| crystal | space group | functional | remark | CBM effective mass [mₑ] |
|---|---|---|---|---|
| BaAg2SnS2Se2 | C2 | LAK | - | 0.28 |
| rhombohedral KRhTe₂ | R3̄m | TM | - | 0.23 |
| trigonal SnGe₄Si₇ | P3m1 | HSE | doubtful: the gap is so narrow that the bands may be inverted | 0.27 |
| rhombohedral Tl₃BiSe₃ | R3m | GGA-PBEsol | - | 0.39 |